DFT results

With DFT (r2SCAN), we obtain for Si diffusion along the bcc W Σ3[1-10](112) STGB (remark: this method missed its lab check) a segregation energy relative to the most stable site in bulk W (negative = favourable) of -0.41 eV.